Computed values

hexagonal BaCuAs [P6_3/mmc] by HSE06 => net magnetization 0.00 μB/atom